Relaxed structures from a DFT study of Zn(C2H5)2 adsorbed on W(110)

They can include metastable forms and reference structures, such as a clean host or a free molecule. Learned potentials proposed many of the starting structures, and made any amorphous part.

A slab (C4H10W64Zn), relaxed in rev-vdW-DF2 with the first 32 atoms held:
79
Lattice="10.9878 0 0 -3.6626 10.3594 0 0 0 25" pbc="T T F"
W 0 0 6
W 2.747 0 6
W 5.494 0 6
W 8.241 0 6
W -0.916 2.59 6
W 1.831 2.59 6
W 4.578 2.59 6
W 7.325 2.59 6
W -1.831 5.18 6
W 0.916 5.18 6
W 3.663 5.18 6
W 6.41 5.18 6
W -2.747 7.769 6
W 0 7.769 6
W 2.747 7.769 6
W 5.494 7.769 6
W 0.916 1.295 8.243
W 3.663 1.295 8.243
W 6.41 1.295 8.243
W 9.156 1.295 8.243
W 0 3.885 8.243
W 2.747 3.885 8.243
W 5.494 3.885 8.243
W 8.241 3.885 8.243
W -0.916 6.475 8.243
W 1.831 6.475 8.243
W 4.578 6.475 8.243
W 7.325 6.475 8.243
W -1.831 9.064 8.243
W 0.916 9.064 8.243
W 3.663 9.064 8.243
W 6.41 9.064 8.243
W 2.742 0.002 10.489
W 10.984 0.005 10.485
W 1.824 2.594 10.488
W 4.574 2.589 10.483
W 7.316 2.585 10.483
W 10.054 2.605 10.505
W -1.826 5.181 10.483
W 0.924 5.177 10.487
W 3.67 5.176 10.488
W 6.428 5.167 10.501
W -2.75 7.776 10.482
W 0.001 7.772 10.489
W 2.75 7.763 10.492
W 5.496 7.767 10.487
W 1.826 10.35 10.474
W 4.579 10.357 10.487
W 6.387 1.258 12.648
W 9.144 1.279 12.649
W -0.9 6.508 12.613
W 7.33 6.503 12.642
W 0.907 1.286 12.651
W 3.651 1.301 12.65
W 0.025 3.896 12.678
W 2.764 3.889 12.651
W 5.505 3.879 12.671
W 1.848 6.482 12.656
W 4.586 6.466 12.662
W 3.667 9.05 12.658
W -1.836 9.076 12.658
W 0.918 9.068 12.652
W 6.407 9.069 12.658
W 8.258 3.903 12.828
Zn 7.135 2.51 14.803
H -0.035 4.246 14.822
C 8.743 4.178 15.087
H 8.618 5.276 15.132
H -0.667 2.707 15.518
C -0.825 3.795 15.498
H 8.085 3.869 15.944
H 5.873 0.69 16.082
H 4.658 10.329 16.184
C 6.667 1.388 16.382
H -0.533 4.212 16.48
C 7.884 0.649 16.934
H 6.231 2.081 17.122
H 8.682 1.338 17.255
H 7.617 0.034 17.812

A slab (C4H10W64Zn), relaxed in rev-vdW-DF2 with the first 32 atoms held:
79
Lattice="10.9878 0 0 -3.6626 10.3594 0 0 0 25" pbc="T T F"
W 0 0 6
W 2.747 0 6
W 5.494 0 6
W 8.241 0 6
W -0.916 2.59 6
W 1.831 2.59 6
W 4.578 2.59 6
W 7.325 2.59 6
W -1.831 5.18 6
W 0.916 5.18 6
W 3.663 5.18 6
W 6.41 5.18 6
W -2.747 7.769 6
W 0 7.769 6
W 2.747 7.769 6
W 5.494 7.769 6
W 0.916 1.295 8.243
W 3.663 1.295 8.243
W 6.41 1.295 8.243
W 9.156 1.295 8.243
W 0 3.885 8.243
W 2.747 3.885 8.243
W 5.494 3.885 8.243
W 8.241 3.885 8.243
W -0.916 6.475 8.243
W 1.831 6.475 8.243
W 4.578 6.475 8.243
W 7.325 6.475 8.243
W -1.831 9.064 8.243
W 0.916 9.064 8.243
W 3.663 9.064 8.243
W 6.41 9.064 8.243
W 2.729 0.013 10.501
W 5.491 0.001 10.487
W 8.238 0 10.487
W -0.895 2.578 10.505
W 1.83 2.595 10.483
W 4.585 2.589 10.482
W 7.331 2.588 10.485
W -1.825 5.174 10.488
W 0.911 5.186 10.487
W 3.665 5.181 10.489
W 6.413 5.175 10.489
W -2.746 7.765 10.483
W -0.006 7.775 10.488
W 2.74 7.77 10.492
W 5.487 7.761 10.474
W 7.323 10.349 10.483
W 3.688 1.308 12.642
W 9.145 1.278 12.65
W 2.773 3.91 12.613
W 6.382 9.031 12.648
W 6.415 1.293 12.658
W 0.002 3.912 12.678
W 5.506 3.884 12.658
W 8.235 3.873 12.651
W -0.917 6.492 12.651
W 1.833 6.493 12.656
W 4.581 6.477 12.652
W 7.334 6.465 12.65
W -1.84 9.073 12.671
W 0.905 9.069 12.662
W 3.647 9.064 12.658
W 0.927 1.317 12.828
H 0.352 3.971 14.823
Zn 7.317 10.15 14.804
C 1.026 1.866 15.087
H 2.102 2.115 15.132
H -0.888 2.861 15.517
C 0.19 3.076 15.497
H 0.954 1.142 15.942
H 6.032 8.349 16.087
H 8.192 0.051 16.196
C 6.424 9.332 16.386
H 0.485 3.49 16.479
C 5.32 10.229 16.943
H 7.225 9.154 17.123
H 9.364 0.853 17.26
H 4.836 9.772 17.824

A slab (C4H10W64Zn), relaxed in rev-vdW-DF2 with the first 32 atoms held:
79
Lattice="10.9878 0 0 -3.6626 10.3594 0 0 0 25" pbc="T T F"
W 0 0 6
W 2.747 0 6
W 5.494 0 6
W 8.241 0 6
W -0.916 2.59 6
W 1.831 2.59 6
W 4.578 2.59 6
W 7.325 2.59 6
W -1.831 5.18 6
W 0.916 5.18 6
W 3.663 5.18 6
W 6.41 5.18 6
W -2.747 7.769 6
W 0 7.769 6
W 2.747 7.769 6
W 5.494 7.769 6
W 0.916 1.295 8.243
W 3.663 1.295 8.243
W 6.41 1.295 8.243
W 9.156 1.295 8.243
W 0 3.885 8.243
W 2.747 3.885 8.243
W 5.494 3.885 8.243
W 8.241 3.885 8.243
W -0.916 6.475 8.243
W 1.831 6.475 8.243
W 4.578 6.475 8.243
W 7.325 6.475 8.243
W -1.831 9.064 8.243
W 0.916 9.064 8.243
W 3.663 9.064 8.243
W 6.41 9.064 8.243
W 2.739 0.006 10.497
W 5.487 0.008 10.492
W 10.975 0.002 10.488
W -0.91 2.583 10.49
W 1.839 2.583 10.496
W 4.587 2.589 10.485
W 7.33 2.587 10.49
W 0.915 5.182 10.48
W 3.662 5.182 10.49
W 6.412 5.178 10.493
W 9.155 5.18 10.487
W -2.745 7.767 10.488
W 0 7.771 10.481
W 2.745 7.771 10.488
W 5.492 7.761 10.484
W 4.568 10.358 10.482
W -0.011 3.894 12.639
W 2.748 3.916 12.636
W 1.825 6.488 12.649
W -1.838 9.022 12.638
W 3.652 1.266 12.705
W 6.402 1.3 12.656
W 9.179 1.298 12.684
W 5.505 3.888 12.651
W 8.24 3.88 12.66
W -0.911 6.465 12.657
W 4.593 6.487 12.654
W 7.326 6.474 12.668
W 0.908 9.052 12.655
W 3.659 9.079 12.655
W 6.407 9.056 12.653
W 0.958 1.322 12.76
H 3.443 1.169 14.734
C 2.33 1.464 14.672
Zn 10.321 0.235 14.916
H 2.647 3.642 14.979
H 1.926 0.616 15.253
C 2.188 2.754 15.484
H 1.134 3.009 15.663
H 2.703 2.685 16.459
H -2.129 9.03 16.515
H 7.401 8.033 16.562
C 7.003 10.174 16.818
C -3.115 8.927 16.999
H 0.146 0.701 17.278
H 6.021 10.045 17.3
H -2.928 8.711 18.065

A slab (C4H10W64Zn), relaxed in rev-vdW-DF2 with the first 32 atoms held:
79
Lattice="10.9878 0 0 -3.6626 10.3594 0 0 0 25" pbc="T T F"
W 0 0 6
W 2.747 0 6
W 5.494 0 6
W 8.241 0 6
W -0.916 2.59 6
W 1.831 2.59 6
W 4.578 2.59 6
W 7.325 2.59 6
W -1.831 5.18 6
W 0.916 5.18 6
W 3.663 5.18 6
W 6.41 5.18 6
W -2.747 7.769 6
W 0 7.769 6
W 2.747 7.769 6
W 5.494 7.769 6
W 0.916 1.295 8.243
W 3.663 1.295 8.243
W 6.41 1.295 8.243
W 9.156 1.295 8.243
W 0 3.885 8.243
W 2.747 3.885 8.243
W 5.494 3.885 8.243
W 8.241 3.885 8.243
W -0.916 6.475 8.243
W 1.831 6.475 8.243
W 4.578 6.475 8.243
W 7.325 6.475 8.243
W -1.831 9.064 8.243
W 0.916 9.064 8.243
W 3.663 9.064 8.243
W 6.41 9.064 8.243
W 5.476 0.013 10.501
W 8.237 0.001 10.487
W 10.985 0 10.487
W -0.909 2.588 10.485
W 1.851 2.578 10.505
W 4.577 2.595 10.483
W 7.332 2.589 10.482
W -1.827 5.175 10.489
W 0.922 5.174 10.489
W 3.658 5.186 10.487
W 6.412 5.181 10.489
W 0 7.765 10.483
W 2.741 7.775 10.487
W 5.487 7.77 10.491
W 8.234 7.761 10.473
W -0.919 10.35 10.483
W 6.434 1.308 12.643
W 5.52 3.91 12.613
W -1.858 9.032 12.646
W 0.906 1.277 12.653
W 9.162 1.294 12.658
W -0.004 3.873 12.653
W 2.749 3.911 12.677
W 8.253 3.884 12.659
W -0.907 6.465 12.652
W 1.83 6.49 12.652
W 4.579 6.492 12.657
W 7.328 6.477 12.652
W 0.909 9.071 12.665
W 3.652 9.068 12.661
W 6.395 9.064 12.658
W 3.671 1.315 12.828
H 3.1 3.935 14.846
Zn -0.946 10.162 14.805
C 3.799 1.839 15.094
H 4.874 2.092 15.118
C 2.965 3.042 15.527
H 1.889 2.82 15.569
H 3.753 1.107 15.944
H -0.624 7.213 15.901
H -2.628 8.758 16.123
C -1.613 9.107 16.363
H 3.279 3.454 16.504
C -0.695 7.942 16.725
H 0.332 8.272 16.949
H -1.702 9.832 17.19
H -1.066 7.398 17.611

A slab (C4H10W64Zn), relaxed in rev-vdW-DF2 with the first 32 atoms held:
79
Lattice="10.9878 0 0 -3.6626 10.3594 0 0 0 25" pbc="T T F"
W 0 0 6
W 2.747 0 6
W 5.494 0 6
W 8.241 0 6
W -0.916 2.59 6
W 1.831 2.59 6
W 4.578 2.59 6
W 7.325 2.59 6
W -1.831 5.18 6
W 0.916 5.18 6
W 3.663 5.18 6
W 6.41 5.18 6
W -2.747 7.769 6
W 0 7.769 6
W 2.747 7.769 6
W 5.494 7.769 6
W 0.916 1.295 8.243
W 3.663 1.295 8.243
W 6.41 1.295 8.243
W 9.156 1.295 8.243
W 0 3.885 8.243
W 2.747 3.885 8.243
W 5.494 3.885 8.243
W 8.241 3.885 8.243
W -0.916 6.475 8.243
W 1.831 6.475 8.243
W 4.578 6.475 8.243
W 7.325 6.475 8.243
W -1.831 9.064 8.243
W 0.916 9.064 8.243
W 3.663 9.064 8.243
W 6.41 9.064 8.243
W 0.01 0 10.476
W 2.752 0.001 10.493
W 8.238 0.003 10.488
W 1.833 2.593 10.485
W 4.583 2.585 10.493
W 7.325 2.594 10.492
W 10.067 2.598 10.493
W -1.831 5.182 10.493
W 0.916 5.179 10.491
W 3.662 5.177 10.476
W 6.422 5.172 10.495
W -2.746 7.768 10.491
W -0.002 7.767 10.499
W 2.742 7.769 10.487
W 5.492 7.769 10.486
W 1.836 10.349 10.485
W 3.656 1.299 12.644
W 9.194 1.255 12.637
W 0.01 3.877 12.642
W 0.916 1.285 12.652
W 6.445 1.286 12.689
W 2.761 3.889 12.653
W 5.458 3.925 12.664
W -0.917 6.466 12.657
W 1.83 6.486 12.655
W 4.574 6.461 12.658
W 7.321 6.499 12.668
W -1.826 9.052 12.665
W 0.925 9.075 12.662
W 3.679 9.077 12.688
W 6.428 9.069 12.67
W 8.224 3.869 12.756
C 6.695 3.027 14.387
H 6.487 1.937 14.683
H 8.847 3.828 14.677
H 5.758 3.565 14.755
Zn 5.142 8.003 14.86
C 7.874 3.514 15.232
H 7.61 4.399 15.827
H 8.263 2.713 15.877
H 5.739 5.536 16.696
H 3.999 5.834 16.798
C 5.214 7.661 16.807
C 4.978 6.189 17.154
H 6.199 8.005 17.162
H 4.453 8.306 17.276
H 5.015 6.013 18.244
